| Compound | Space group | System | Theory | Remark | Defect formation energy [eV] |
|---|---|---|---|---|---|
| Cs2SeCl6 | Fm-3m | neutral Cs interstitial, 36-atom cell, from the pure elements | vdW-DF2 | doubtful: it includes the strain energy of another functional's geometry | -0.18 |
| Cu7YO12 | Im-3 | Vac_Cu^× (6-fold site), 40-atom cell, from the pure elements | DFT (PBEsol) | - | 3.59 |
| Hf3SnSSe7 | P3m1 | neutral Sn-on-Hf antisite (site 3 of 3), 36-atom cell, from the pure elements | r²SCAN+rVV10 | doubtful: it includes the strain energy of another functional's geometry | 3.82 |
| AlSr2GeAs | P-1 | Ge_Al^×, 30-atom cell, from the pure elements | r2SCAN meta-GGA | - | 0.62 |